First-principles data

Formula, Space group, Case, Method, Computed gap between filled and empty levels [eV]
Ga2AsN, P-4m2, "C substituting for N, 1 in 8", PBEsol, 0.000
CaMg2Bi2, P-3m1, "neutral Bi interstitial, 30-atom cell", HSE06, 0.000
CuAu-ordered In0.5Ga0.5Sb, "P-4m2, No. 115", "Cd replacing In, doped with 12.5% cadmium", r2SCAN, 0.000
Cs2SnBr2I4, I4/mmm, "Cl substituting for Br, 1 in 8", PBE0, 2.000